Q: What does ωB97M-V/SMD//B3LYP-D4 give for the intermediate in the aqueous cleavage of the Si-N bond of Si(OH)F2-NHSiH3 (a cluster model of silicon nitride) by HF with HCl (3 further explicit waters, etchant at 1 mol/L, its parts already together, associative path; at this point: adduct)?
A: The Si-N Wiberg bond order (bond to the leaving group) is 0.46, the partial charge on the central Si from IAO population analysis is 2.02 e and the partial charge on the leaving nitrogen from intrinsic atomic orbital analysis is -0.94 e.

Task: estimate the ωB97M-V/SMD//B3LYP-D4 result for the first intermediate of Si-N bond cleavage by HF in the silicon nitride cluster model SiF₃-N(SiH₃)₂ in water (6 further explicit waters, etchant at 1 mol/L, associative path; at this point: adduct).
Answer: Si-N Wiberg bond order (bond to the leaving group) 0.76, partial charge on the central Si from IAO population analysis 1.98 e and partial charge on the leaving nitrogen from intrinsic atomic orbital analysis -1.33 e

Q: What does ωB97M-V/SMD//B3LYP-D4 give for the third intermediate in the aqueous cleavage of the Si-N bond of Si(NH2)2(OH)-NH2 (a cluster model of silicon nitride) by HF with H3PO4 (3 further explicit waters, etchant at 1 mol/L, its parts already together, associative path; at this point: adduct)?
A: The Si-N Wiberg bond order (bond to the leaving group) is 0.48, the partial charge on the central Si from IAO population analysis is 1.85 e, the partial charge on the leaving nitrogen from intrinsic atomic orbital analysis is -0.77 e and the Si-F Wiberg bond order (new bond) is 0.58.

Q: What does ωB97M-V/SMD//B3LYP-D4 give for the first transition state in the aqueous cleavage of the Si-N bond of SiF3-NHSi(CH3)3 (a cluster model of SiCN) by H3PO4 (3 further explicit waters, etchant at 1 mol/L, associative path; at this point: Si-O forms)?
A: The Si-N Wiberg bond order (bond to the leaving group) is 0.87, the partial charge on the central Si from IAO population analysis is 1.99 e, the partial charge on the leaving nitrogen from intrinsic atomic orbital analysis is -1.18 e and the Wiberg bond index of the forming Si–O bond is 0.23.